Computed values

- BiZr8 [I4/mmm, no. 139], V_Zr^{0} center (next to 1 Bi and 11 Zr), supercell of 27 atoms: HSE12 N(E) within ~0.4 eV of EF 0.770 states/eV per atom
- Ir4TaCa2Si3 [P-4m2, no. 115], Si_Ir^{0} center (site 1 of 3), supercell of 30 atoms: r2SCAN N(E) within ~0.4 eV of EF 0.491 states/eV per atom
- HfCo2Al [Fm-3m], neutral Hf vacancy, 32-atom cell: r2SCAN+rVV10 N(E) within ~0.4 eV of EF 0.597 states/eV per atom, near-EF spin polarization 7.66 %, net μ_spin per cell 9.919 μ_B, maximum site-projected spin moment 0.994 μ_B
- Ni4PdMn [P-1, no. 2]: BEEF-vdW N(E) within ~0.4 eV of EF 1.159 states/eV per atom, near-EF spin polarization -38.11 %, maximum site-projected spin moment 3.424 μ_B